DFT results

TaNbAl10 in P312, +1.5% biaxial strain in the (0001) plane
functional: PBE
energy relative to the unstrained cell: 3.031 meV/atom
mean in-plane stress, positive in tension: 2.215 GPa

cubic SrF2 in Fm-3m, no. 225, biaxially strained by -0.5% in the (110) plane
functional: PBE
energy relative to the unstrained cell: 0.293 meV/atom
mean in-plane stress, positive in tension: -0.543 GPa

monoclinic Cd4Zn4STe7 in Cm, no. 8, biaxially strained by +2% in the (100) plane
functional: Stillinger-Weber (force field)
energy relative to the unstrained cell: 5.994 meV/atom
mean in-plane stress, positive in tension: 1.603 GPa

monoclinic CoCdSb2S2 in Pm, no. 6, ε_biax = -3% in the (001) plane, all other strains zero
functional: LDA
remark: doubtful
energy relative to the unstrained cell: 24.45 meV/atom